DFT results

When K2Sc2USe6 in C2/m is calculated with r2SCAN+rVV10, the d_NN(Sc–Se) is 2.72 Å, the d_NN(U–Se) is 2.82 Å and the d_NN(K–Se) is 3.24 Å. When Sr2CeF8 in I-42m is calculated with r²SCAN, the d_NN(Ce–F) is 2.16 Å and the d_NN(Sr–F) is 2.35 Å. When TmSI in Pmmn is calculated with r2SCAN+rVV10, the d_NN(Tm–S) is 2.66 Å and the d_NN(Tm–I) is 2.98 Å. When Hf2TiTe4 in C2/m is calculated with r2SCAN+rVV10, the d_NN(Ti–Te) is 2.79 Å and the d_NN(Hf–Te) is 2.84 Å. We ran r²SCAN on CaSc2Ga4 in Immm and found that its minimum Ga–Ga interatomic distance is 2.51 Å, its d_NN(Sc–Ga) is 2.82 Å and its d_NN(Ca–Ga) is 3.13 Å. When VFe2Rh in P4/mmm is calculated with r²SCAN, the minimum Fe–Fe interatomic distance is 2.62 Å and the d_NN(V–Rh) is 2.62 Å. When Ce2Zn17 in P63/mmc is calculated with r²SCAN, the minimum Zn–Zn interatomic distance is 2.54 Å and the d_NN(Ce–Zn) is 3.08 Å. When Mn2Ti3Sn(PO4)6 in R3 is calculated with r2SCAN+U, the d_NN(P–O) is 1.51 Å, the d_NN(Ti–O) is 1.89 Å, the d_NN(Sn–O) is 2.00 Å and the d_NN(Mn–O) is 2.19 Å.